Calculations on those unreacted O-H bonds that were held in place (4 per cell) around the step O-H* + HfCl4 → O-HfCl3* + HCl on a-HfO2 terminated by OH at an areal density of 6.7 nm⁻² (1.2 nm² cell) with finite-field PBEsol (remark: not checked against measurements; one small patch, and a learned potential made the glass; each bond is taken as a local mode) yield a total stretching-mode intensity I_IR before the reaction step (surface-normal field) of 313 km/mol.